Simulation summary

a (111) superlattice of perovskite SrTiO3 and SrHfO3, 3 and 1 cation planes in turn, stress-free, space group P-1, pseudocubic axes a ≤ b ≤ c, single domain at 0 K and fixed strain; r2SCAN+rVV10 with PBEsol's Born charges and ε∞ (remark: this method missed its lab check; omits the quantum motion that keeps real SrTiO3 non-polar); lowest principal static dielectric constant: 112; intermediate principal static relative permittivity: 189; largest eigenvalue of the static dielectric tensor: 258
perovskite SrTiO3 with 7 Zr for Ti in 8 formula units, one quasi-random cell, stress-free, space group P-1, pseudocubic axes a ≤ b ≤ c, single domain at 0 K and fixed strain; r2SCAN+rVV10 with PBEsol's Born charges and ε∞ (remark: this method missed its lab check; omits the quantum motion that keeps real SrTiO3 non-polar); lowest principal static dielectric constant: 55.6; intermediate principal static relative permittivity: 58.2; largest eigenvalue of the static dielectric tensor: 76.3
4-formula-unit SrTiO3 perovskite supercell with 1 Ba substituted for Sr, (111) film at 0% biaxial strain, space group Pm, pseudocubic axes a ≤ b ≤ c, single domain at 0 K and fixed strain; DFT-LDA (remark: the same calculation in r2SCAN+rVV10 missed its lab check; a very soft mode makes the permittivity uncertain normal to the film; for one orientation of the dopants; the cell is polar, so this may be a frozen ferroelectric's response; its symmetry isn't settled; omits the quantum motion that keeps real SrTiO3 non-polar); lowest principal static dielectric constant: 245; intermediate principal static relative permittivity: 444; largest eigenvalue of the static dielectric tensor: 640
rutile TiO2 with 2 Al_Ti and 1 V_O per 8-f.u. cell, most stable configuration found, (101)-oriented film coherently strained on MoO2, P1 symmetry, axes of the ideal rutile cell, monodomain, 0 K, fixed strain; GGA-PBEsol (remark: the same calculation in r2SCAN+rVV10 missed its lab check; the cell is polar, so this may be a frozen ferroelectric's response; undoped rutile TiO2 comes out much too soft); lowest principal static dielectric constant: 17.2; intermediate principal static relative permittivity: 45.8; largest eigenvalue of the static dielectric tensor: 133
RP-type layered perovskite Ba3Ti2O7, (001) film at 0% biaxial strain, space group Fmm2, the ideal Ruddlesden-Popper cell's axes a ≤ b, single domain at 0 K and fixed strain; GGA-PBEsol (remark: the same calculation in r2SCAN+rVV10 missed its lab check; functionals disagree on how polar it is; the cell is polar, so this may be a frozen ferroelectric's response); lowest principal static dielectric constant: 28.7; intermediate principal static relative permittivity: 55.3; largest eigenvalue of the static dielectric tensor: 88.6
rutile-type TiO2, (110) film strained 25% of the way to the lattice of MoO2, space group Imma, the ideal rutile cell's axes a ≤ b, single domain at 0 K and fixed strain; GGA-PBEsol (remark: the same calculation in r2SCAN+rVV10 missed its lab check; undoped rutile TiO2 comes out much too soft); lowest principal static dielectric constant: 146; intermediate principal static relative permittivity: 185; largest eigenvalue of the static dielectric tensor: 341
perovskite-phase SrTiO3, (001) film clamped to the lattice of BaSnO3, space group Ima2, pseudocubic axes a ≤ b, single domain at 0 K and fixed strain; r2SCAN+rVV10 with PBEsol's Born charges and ε∞ (remark: this method missed its lab check; the cell is polar, so this may be a frozen ferroelectric's response; omits the quantum motion that keeps real SrTiO3 non-polar); lowest principal static dielectric constant: 18.7; intermediate principal static relative permittivity: 35.3; largest eigenvalue of the static dielectric tensor: 37.0
rutile-type TiO2, (101) film at -0.5% biaxial strain, space group P21/c, the ideal rutile cell's axes, single domain at 0 K and fixed strain; GGA-PBEsol (remark: the same calculation in r2SCAN+rVV10 missed its lab check; functionals disagree over twofold along one direction; its symmetry isn't settled; undoped rutile TiO2 comes out much too soft); lowest principal static dielectric constant: 335; intermediate principal static relative permittivity: 340; largest eigenvalue of the static dielectric tensor: 960
4-formula-unit SrTiO3 perovskite supercell with 1 Hf substituted for Ti, stress-free, space group P1, pseudocubic axes a ≤ b ≤ c, single domain at 0 K and fixed strain; r2SCAN+rVV10 with PBEsol's Born charges and ε∞ (remark: this method missed its lab check; a very soft mode makes the permittivity uncertain along one axis; functionals disagree over twofold along one direction; the cell is polar, so this may be a frozen ferroelectric's response; its symmetry isn't settled; omits the quantum motion that keeps real SrTiO3 non-polar); lowest principal static dielectric constant: 46.9; intermediate principal static relative permittivity: 245; largest eigenvalue of the static dielectric tensor: 336
rutile TiO2 with 2 Al_Ti and 1 V_O per 16-f.u. cell, lowest-energy configuration found, (001) film under -1% biaxial strain, space group Cm, ideal rutile axes with a ≤ b, single domain at 0 K and constant strain; GGA-PBEsol (remark: the same calculation in r2SCAN+rVV10 missed its lab check; the rutile cell can't hold a distortion that may lower it; a very soft mode makes the permittivity uncertain normal to the film; functionals disagree on whether it's polar; the cell is polar, so this may be a frozen ferroelectric's response; undoped rutile TiO2 comes out much too soft); lowest principal static dielectric constant: 67.7; intermediate principal static relative permittivity: 126; largest eigenvalue of the static dielectric tensor: 740
perovskite-phase SrHfO3 with Ta occupying 1 of the Hf sites and N occupying 1 of the O sites in 8 formula units, lowest-energy configuration found, zero stress, space group P1, pseudocubic axes a ≤ b ≤ c, single-domain response at 0 K and constant strain; DFT-LDA (remark: the same calculation in r2SCAN+rVV10 missed its lab check; the cell is polar, so this may be a frozen ferroelectric's response); lowest principal static dielectric constant: 28.0; intermediate principal static relative permittivity: 31.1; largest eigenvalue of the static dielectric tensor: 34.0
Hf-doped rutile TiO2 (1 Hf replacing Ti in 8 formula units), stress-free, space group C2/m, the ideal rutile cell's axes a ≤ b, single domain at 0 K and fixed strain; r2SCAN+rVV10 with PBEsol's Born charges and ε∞ (remark: this method missed its lab check; undoped rutile TiO2 comes out much too soft); lowest principal static dielectric constant: 158; intermediate principal static relative permittivity: 181; largest eigenvalue of the static dielectric tensor: 259